Simulation summary

The F_O defect (site 3 of 3) in trigonal Mg3Pb3P2TeO14 (P321) (1-in-28 replacement) was studied in r²SCAN+rVV10, where its net spin moment of the cell equals 1 μB and its largest spin moment on one atom equals 0.183 μB. Within SOGGA11, the In_Si defect in trigonal BaSr2MgSi2O8 (P-3m1) (1-in-6 replacement) is found to have a net spin moment of the cell of 1 μB and a largest spin moment on one atom of 0.422 μB. Within LDA, the Nb_Ti defect (8-fold site) in monoclinic Cs4Ti3S14 (C2/c) (1-in-6 replacement) is found to have a net spin moment of the cell of 1.001 μB and a largest spin moment on one atom of 0.341 μB. The S_W⁰ defect (next to 6 Se) in trigonal WVS2Se2 (P3m1) (supercell of 36 atoms) was studied in HSE06+D3(BJ), where its net spin moment of the cell equals 6.254 μB and its largest spin moment on one atom equals 1.163 μB. The Ge_O defect (6-fold site) in hexagonal La2O3 (P-3m1) (1-in-18 replacement) was studied in DD-RSH-CAM, where its net spin moment of the cell equals 2 μB. Within r2SCAN, the Fe_Ag defect in rhombohedral AgNCO (R-3) (1-in-6 replacement) is found to have a net spin moment of the cell of 3 μB and a largest spin moment on one atom of 2.754 μB. The Sc_Ca defect in orthorhombic CaB2S4 (Cccm) (1-in-6 replacement) was studied in LDA, where its net spin moment of the cell equals 0.901 μB and its largest spin moment on one atom equals 0.470 μB. The Ge_Ta defect in trigonal Ba3SrTa2O9 (P-3m1) (1-in-4 replacement) was studied in LDA, where its net spin moment of the cell equals 0.989 μB and its largest spin moment on one atom equals 0.242 μB. Within LDA, the Na_In defect in monoclinic InNbO4 (1-in-4 replacement) is found to have a net spin moment of the cell of 2 μB and a largest spin moment on one atom of 0.317 μB. Within HSE06, S substituting for O (site 4 of 4) in Sr4Cr3O10 (I4/mmm) (10% S) (remark: not the ground state) is found to have a net spin moment of the cell of 6 μB and a largest spin moment on one atom of 1.813 μB. Within PBEsol, the v_Co⁰ defect (site 1 of 2) in tetragonal Sc4Co3Ga (P4/mmm) (supercell of 32 atoms) (remark: doubtful) is found to have a net spin moment of the cell of 2.908 μB and a largest spin moment on one atom of 0.570 μB. Within WC, a neutral Ta-on-Si antisite (site 1 of 2) in ScSi2TaO8 (I-4) (24-atom cell) is found to have a net spin moment of the cell of 1 μB and a largest spin moment on one atom of 0.351 μB. Within PBEsol, Zn substituting for In in LiInSi2O6 (C2/c) (1 in 4) is found to have a net spin moment of the cell of 1 μB and a largest spin moment on one atom of 0.173 μB. Within PBEsol, Mo substituting for Ga in zinc-blende GaAs (F-43m) (1 in 16) is found to have a net spin moment of the cell of 1 μB and a largest spin moment on one atom of 0.696 μB. The v_Y⁰ defect in monoclinic Li2YBiTe4 (P2/m) (supercell of 32 atoms) was studied in r2SCAN (remark: doubtful: the moment doesn't fit the electron count, so bands are partly filled on this k-mesh), where its net spin moment of the cell equals 2.704 μB and its largest spin moment on one atom equals 0.318 μB. Within r²SCAN+D3(BJ), the v_Ga⁰ defect (site 3 of 6) in monoclinic Ga8N7P (Cm) (supercell of 32 atoms) (remark: doubtful) is found to have a net spin moment of the cell of 0.000 μB and a largest spin moment on one atom of 0.000 μB. The v_Zr⁰ defect in rhombohedral NiZrF6 (R-3) (supercell of 32 atoms) was studied in PBEsol (remark: doubtful), where its net spin moment of the cell equals 6 μB and its largest spin moment on one atom equals 1.656 μB. Si substituting for Sb in Rb3Na2AuSb2 (R-3m) (1 in 8) was studied in PBEsol (remark: doubtful), where its net spin moment of the cell equals 0.500 μB and its largest spin moment on one atom equals 0.103 μB. Cr substituting for V (next to 3 S and 3 Se) in V2Pt2S3Se5 (P1) (1 in 4) was studied in B1WC, where its net spin moment of the cell equals 5 μB and its largest spin moment on one atom equals 2.947 μB. The Fe_Ti defect in half-Heusler TiPtGe (F-43m) (1-in-8 replacement) was studied in r2SCAN, where its net spin moment of the cell equals 4 μB and its largest spin moment on one atom equals 3.539 μB. Within r2SCAN, the Ga_Al defect in orthorhombic MnAlF5 (Cmcm) (1-in-6 replacement) is found to have a net spin moment of the cell of 30 μB and a largest spin moment on one atom of 4.368 μB. The P_S defect in orthorhombic Cs2PdS2 (Immm) (1-in-14 replacement) was studied in WC, where its net spin moment of the cell equals 1 μB and its largest spin moment on one atom equals 0.536 μB. V substituting for Os in Rb2OsF2Br4 (C2/m) (1 in 4) was studied in PBEsol, where its net spin moment of the cell equals 7.048 μB and its largest spin moment on one atom equals 1.069 μB. The Rh_Fe defect (site 2 of 2) in orthorhombic FeSi2 (1-in-8 replacement) was studied in r2SCAN, where its net spin moment of the cell equals 1 μB and its largest spin moment on one atom equals 0.558 μB.